Simulation summary

| Crystal | Symmetry | System | Functional | Remark | Result |
|---|---|---|---|---|---|
| amorphous In-Ga-Zn oxide (In:Ga:Zn = 1:3:6) | - | O atom (bonded to 1 Ga and 2 Zn; to 1 Ga and 3 Zn without the defect; 2.61 Å from the defect) at an O vacancy holding one H (charge +1; as H on metal; the missing O was bonded to 1 Ga and 3 Zn; nearest metals Zn at 1.8 Å, Zn at 1.8 Å, Zn at 2.7 Å, Zn at 2.9 Å and Ga at 2.9 Å) | LAK on r²SCAN geometries | such values missed their lab check; a learned potential made the glass; includes a lasting rearrangement of the glass | ¹⁷O quadrupolar coupling constant C_Q 4.32 MHz |
| non-crystalline In₂O₃ | - | O atom (neighbours In at 2.14 Å (which has 5 O), In at 2.15 Å (6 O), In at 2.21 Å (5 O), In at 2.38 Å (6 O); 2.42 Å from the defect) at an O vacancy (charge 0; the missing O was bonded to 4 In; nearest metals In at 2.0 Å, In at 2.2 Å, In at 2.5 Å, In at 2.5 Å and In at 3.4 Å) | LAK ΔSCF on r²SCAN geometries | not checked against measurements; a learned potential made the glass; it may ionize in a larger cell | O 1s core-level binding energy shift relative to the O average in the defect-free film -0.33 eV |
| wz-GaN:Sr,Ti with 4.17% Sr and 4.17% Ti as percentages of all cation sites | - | zero stress, single Ga₄₄Sr₂Ti₂N₄₈ SQS, lowest-energy unconstrained switching path found, 48 f.u. reversed | r²SCAN+rVV10 | not checked against measurements | ferroelectric switching barrier 104.5 meV per formula unit |
| cubic boron arsenide | - | beryllium-on-boron substitution next to antisite arsenic on the boron sublattice, lowest-energy configuration for each charge state | DD-r²SCAN | not checked against measurements | P_min (q = +1, EF at VBM), lowest principal value of the elastic dipole tensor Pij (P > 0 for expansion) 18.8 eV; elastic dipole tensor, middle principal component, q = +1, EF at VBM, positive if the defect expands the lattice 20.2 eV; maximum principal elastic dipole, charge +1, EF − E_VBM = 0 (positive for expansion) 20.6 eV |
| diamond cubic Si | Fd-3m | Ge on Si's site next to Pt on Si's site, net spin 1 μB at charge +1 and 0 μB at charge 0 | DD-r²SCAN | the spin is unsure; the pair isn't bound at some charges | mass-weighted displacement ΔQ between charge states +1 and 0 3.01 amu^½ Å; largest atomic displacement between the +1 and 0 charge states 0.19 Å |
| 2H-MoS₂ (P63/mmc) with 12.5% of the Mo atoms replaced by Ti (2.3×10²¹ cm⁻³) | - | layered crystal in bulk form, neutral dopant superlattice, r2SCAN+rVV10 cell parameters of the undoped host, SOC excluded | LAK on r²SCAN+rVV10 geometries | not checked against measurements; one dopant per cell can't show mixed charge states | number of mobile holes per impurity atom 2 |
| a shorted capacitor of polar (Pca21) HfO2 (001) between W(110) electrodes | - | 8 cation planes thick, bcc W strained to fit the film, abrupt single-domain model, polarization counted from cubic fluorite, with 1/2 O added and 1/2 H added for each outermost cation at its top interface, polarized toward the top interface | PBEsol with a finer k-mesh on r²SCAN+rVV10 geometries | the same calculation in HSE06 missed its lab check | electron Schottky barrier height with polarization pointing away from the interface 1.56 eV; n-type SBH (polarization into the interface) 1.82 eV; p-type Schottky barrier with polarisation pointing away from the interface 2.82 eV; hole Schottky barrier height with polarization pointing toward the interface 2.57 eV |
| gas-phase formation of AlH₂(C₂H₅) and C₂H₆ from AlH(C₂H₅)₂ and H₂ by protonolysis | - | - | CCSD(T)//ωB97X-D3(BJ) | - | H(products) − H(reactants) at 298 K -22.1 kJ mol⁻¹ |
| am-InGaZnO₄ with a surface OH concentration of 6.9 per nm² | - | Ru atom (in a molecule with no bond to the surface; bonded to 10 C) of intact adsorbed RuCp2, areal coverage of 0.86 per square nanometer | r²SCAN on r²SCAN+rVV10 geometries | one small patch, and a learned potential made the glass; the surface is metastable, as it has a lower form | ground-state q_Bader(Ru) 0.57 e; q_Bader(Ru) with the core hole (hole charge included) 0.36 e; number of electrons gained by the adsorbate on core-hole formation from Bader analysis, which overestimates the charge transfer 0.08 |
| thermal ALD of HfSi on Si-terminated HfSi(210) (axes b < c < a) from HfI4, then SiH2I2 | - | doses: 10 Pa for 2 s then 100 Pa for 10 s, with 5 s purges | a mean-field microkinetic model on RPBE//rev-vdW-DF2 (worse than guessing on published processes) | this model missed its lab check; some by-products' volatility is assumed; no growth of HfSi; that may be false, as this functional puts deposition too far uphill | net GPC (Hf, 400 °C) 0.00 atoms/nm²; net GPC (Si, 400 °C) 0.00 atoms/nm² |
| H-covered AlN(0001̄) | - | neutral Y atom on Al's site, one top atom in four left bare, the rest capped with H, 1.00 nm² cell | r²SCAN+rVV10 | this method missed its lab check; includes a rearrangement of the surface | segregation energy from the sixth atomic layer to the fourth atomic layer (negative if favourable) -0.35 eV |
| monoclinic Hf₀.₅Zr₀.₅O₂, space group P21/c, doped with strontium (6.25% of cation sites) and containing 3.12% compensating oxygen vacancies | - | on a (001) polar-phase template at +2% epitaxial strain, in its own energetically favored orientation, one Hf₁₅Zr₁₅Sr₂O₆₂ quasirandom configuration | r²SCAN+rVV10 | - | effective coordination number of strontium 5.7; mean bond length at Sr sites 2.404 Å; effective coordination number of hafnium 6.5; mean bond length at Hf sites 2.118 Å; effective coordination number of zirconium 6.4; mean bond length at Zr sites 2.132 Å |
| antipolar orthorhombic (Pbca) ZrO2 with Y on 12.5% of the cation sites, Ge on 6.25% of the cation sites and compensating vacancies on 3.12% of the O sites | - | stress-free, one quasi-random Zr26Y4Ge2O62 cell | PBEsol | not checked against measurements; the polar phase is strongly distorted | ΔE relative to the polar Pca2_1 phase 2.6 meV per formula unit |
| monoclinic hafnium oxide | - | zirconium-on-hafnium substitution next to a fluorine-on-oxygen substitution, charge 0, spin 1/2, on the O site with 3 Hf at a mean 2.08 Å, about C1 symmetry, nucleus: Hf with 7 O at 2.03 to 2.25 Å, 3.37 Å from the atom with the most spin | DD-PBE0 on HSE06 geometries | - | spin density integrated over the atom's Voronoi cell 0.025 electrons |
| gallium zinc oxide (amorphous, 1 Ga per 2 Zn) | - | O atom (bonded to 1 Ga and 3 Zn; 3.85 Å from the defect) at an O vacancy (charge +2; the missing O was bonded to 1 Ga and 3 Zn; nearest metals Zn at 2.1 Å, Ga at 2.3 Å, Zn at 2.5 Å, Zn at 2.7 Å and Zn at 2.9 Å) | r2SCAN | not checked against measurements; a learned potential made the glass; includes a lasting rearrangement of the glass; without the cell's charged background, about 0.2 eV higher per unit of positive charge; with the core hole its sign may differ | initial-state O 1s core-level binding energy shift relative to the O average in the defect-free film 0.37 eV; initial-state chemical shift of the O 1s XPS binding energy from the same atom's defect-free value -0.30 eV |
| Hf_Si defect near the polar-face SiO₂/4H-SiC interface | - | 2.5 Å into the amorphous SiO2 from interface 2, the C face, (000-1), of 4H-SiC against SiO2, at a site bonded to 1 C + 3 O | HISS | one site in one model; includes a wider rearrangement of the stack; its rebonding leaves an atom further out short of a bond; the same calculation in HSE06 missed its lab check | defect effective U parameter centered on charge state +1 2.07 eV; defect effective U parameter centered on charge state 0 -0.58 eV; defect effective U parameter centered on charge state -1 1.54 eV |
| amorphous In-Ga-Zn oxide (In:Ga:Zn = 1:4:1) | - | Ga atom (bonded to 4 O at 1.80 to 1.91 Å), defect-free, quenched sample 6 | HSE06 on r²SCAN geometries | such values missed their lab check; a learned potential made the glass; the sign means little, as η is near 1 | C_Q (e²qQ/h) of ⁷¹Ga 22.1 MHz |
| hydroxylated α-Al2O3(0001), with 15.3 bridging OH per nm² | - | band of the C-C stretch of CH3 bonded to C (mixed with the bend of OH bonded to two Al; twist of CH2 bonded to C and Ru; the higher in wavenumber of 2 such; one mode per cell) at the reacting site after the step Ru(dmbd)(CO)3 → Ru(dmbd)(CO)2* + CO (dmbd = 2,3-dimethylbutadiene), 1.4 nm² cell | rev-vdW-DF2 | not checked against measurements; the product may have lower forms | out-of-plane IR intensity per cell 7.9 km/mol |
| Br-substituted cubic ZnS (F-43m) ([Br] = 4.0×10²⁰ cm⁻³, 1.56% of S sites) | - | neutral dopants in a periodic supercell, undoped r2SCAN lattice parameters | r2SCAN | not checked against measurements | mean lattice strain Δa/a on cell relaxation 0.286 %; dopant-induced linear strain normalized to dopant density 7.17 Å^3; calculated bandgap variation arising from impurity-induced lattice strain alone -0.040 eV |
| indium phosphide | - | silicon-on-indium substitution next to a beryllium-on-indium substitution, charge 0, Cs symmetry, local vibrational mode: the 3rd highest of 12 found about its light atoms | r2SCAN | further local modes may be missing; the cell may be too small | harmonic wavenumber ν̃ 408 cm⁻¹; ω_harm (64-site cell, 1 k-point) 408 cm⁻¹; harmonic vibrational frequency with silicon-30 substituted for the defect's silicon-28 atom 400 cm⁻¹ |
| aqueous cleavage of the Si-O bond of Si(OH)2-O in the ring Si(OH)2O(SiH2O)3 (a cluster model of SiO2) by HF with H3PO4 | - | 3 additional explicit water molecules, 1 M preassociated etchant, associative pathway | ωB97M-V/SMD//B3LYP-D4 | this method missed its lab check; in ωB97M-V/SMD it lies below a neighboring minimum, so is no barrier from that side | ΔG‡ of the second TS (Si–O scission with H transfer, 25 °C) measured from the separated reactants 43.9 kJ mol⁻¹ |
| a regular Si-O bond near the interface of SiO2 on Si0.75Ge0.25(001) strained to Si | - | 0.8 Å into the amorphous SiO2 from interface 1, total charge 0, reaction: Si-O + HF → Si-F + H-O | r2SCAN | one path at one site in one model; not checked against measurements | activation energy of the forward reaction 1.71 eV; activation energy of the reverse reaction 0.38 eV; energy of reaction (final minus initial state) 1.33 eV |
| aqueous [Ce(O2)(H2O)7]²⁺ | - | tricapped trigonal prismatic, singlet, ligand bound by 2 O; ligand, in any protonation state: peroxide | ωB97M-V/SMD//B3LYP-D4 with 12 explicit outer waters | - | intrinsic atomic orbital charge summed over the explicit outer waters 0.62 e |
| gaseous Mo(iPr)Cl5 | - | name: pentachloro(isopropyl)molybdenum | G0W0@ωB97X-D3(BJ)//ωB97X-D3(BJ) | not checked against measurements | ionization energy of occupied level 13, counted from the highest, degenerate levels grouped 15.0 eV; ionization energy of occupied level 14, counted from the highest, degenerate levels grouped 15.7 eV; ionization energy of occupied level 15, counted from the highest, degenerate levels grouped 16.4 eV; ionization energy of occupied level 16, counted from the highest, degenerate levels grouped 17.2 eV; ionization energy of occupied level 17, counted from the highest, degenerate levels grouped 20.3 eV; ionization energy of occupied level 18, counted from the highest, degenerate levels grouped 23.6 eV |
| a bilayer of ZrSSe (S-Zr-Se from the bottom) on SnS2 sliding from AbC AbC to AbC BcA stacking | - | sites lettered from the bottom, anions in capitals, strained to a common lattice | LDA | not checked against measurements; the LDA lacks long-range dispersion | layer–layer binding energy Eb in the AbC AbC stacking 12.05 meV/Å^2 |
| orthorhombic iridium monosilicide | Pnma, No. 62 | Wᵢ diffusion, cell setting with b < a < c | r2SCAN | not checked against measurements | migration barrier Em (∥ [010]) 1.51 eV; migration barrier within the (100) plane 1.53 eV; Em (3D) 1.57 eV; formation energy of the highest transition state for W migration, referenced to bulk W 5.09 eV |
| the gas-phase dissociation TeMe(NiPr2) → Te(NiPr2) + CH3 | - | - | B2GP-PLYP-D3(BJ)//ωB97X-D3(BJ) | not checked against measurements | energy required to break the bond at T = 0 K 1.94 eV |
| HZO | Pc, No. 7 | sulfur-on-oxygen substitution, polar orthorhombic phase, Hf and Zr in alternate (001) planes, charge -1, spin 1/2, on the O site with 1 Hf and 2 Zr at a mean 2.11 Å, about C1 symmetry, nucleus: Zr with 7 O at 2.09 to 2.22 Å, 3.19 Å from the atom with the most spin | HSE06 | hardly checked against measurements for such a metal; much of the isotropic part may be the PAW potential's error; the isotropic part is numerically unsure by about 3 MHz; the orbital term is left out, and may be large; the isotropic part lacks core polarization | smallest-magnitude principal value of the ⁹¹Zr hyperfine tensor 22.6 MHz; intermediate-magnitude principal value of the ⁹¹Zr hyperfine tensor 36.5 MHz; largest-magnitude principal value of the ⁹¹Zr hyperfine tensor 43.9 MHz |
| cubic boron phosphide | - | lithium-on-boron substitution, atoms exchanged with reservoirs of the pure elements | rev-vdW-DF2 with HSE06 band edges | not checked against measurements | formation energy ΔEf with the Fermi level at the center of the bandgap 3.55 eV; lowest-formation-energy charge state at midgap -1 e |
| stack of HfO₂ (monoclinic, (010) orientation) between TiN(001) electrodes with its oxygen content raised by 7.5 atoms/nm² | - | added O atom (bonded to 4 Ti at 1.98 to 2.27 Å; 0.3 Å into the electrode from the electrode's outer plane) at interstitial O (0.3 Å into the electrode from the electrode's outer plane) in a stack | LAK ΔSCF on r²SCAN geometries | atoms' shifts narrowly missed their lab check; one small model of the interface; includes a wider rearrangement of the stack; atoms move off their sites | O 1s BE (vs. EF, calibrated to one measured line) 530.38 eV |
| SiCl₂_ad on the Si termination of tetragonal WSi₂(112) already bearing N adatoms at an areal density of 4.8 nm⁻² | - | 1.24 nm² surface supercell | rev-vdW-DF2 | the surface itself rearranges; the layer has a lower arrangement that the search missed | shortest bond from adsorbate Si to surface Si 2.37 Å; shortest Si–W bond length between adsorbate and surface 2.54 Å; longest Cl–Si bond in the adsorbed species 2.13 Å |
| single Sr atom on free-standing monolayer 1H-WS₂ with one S of the top layer substituted by O | - | transition-state structure for through-plane migration across the sheet | r²SCAN+rVV10 | - | z (mid-plane of the sheet = 0) 0.71 Å; Sr Bader charge 1.29 e; Hirshfeld magnetic moment of Sr 0.03 μ_B; total spin magnetic moment 0.0 μ_B; d_min(Sr–O) 2.12 Å; d_min(Sr–S) 2.69 Å |